{"formula": "3R-molybdenum disulphide", "sg": "R3m", "case": "Rh-on-Mo substitution, x_Rh = 14.3%", "xc": "LMBJ", "net spin moment of the cell [μB]": 1.073, "largest spin moment on one atom [μB]": 0.258}
{"formula": "Nb3V2W3", "sg": "Cmmm", "xc": "r2SCAN", "mean distance from Nb to its 8 nearest neighbours [Å]": 2.761}
{"formula": "Y3SeS2", "sg": "P-3m1", "case": "neutral Y-site vacancy (next to 3 S and 3 Se), cell size N_atoms = 24", "xc": "rev-vdW-DF2", "density of states within about 0.4 eV of the Fermi level [states/eV per atom]": 0.389}
{"formula": "Ti2AgAl3", "sg": "Cmmm", "case": "(010) face, 18.6 Å thick film", "xc": "PBEsol", "work function [eV]": 4.23}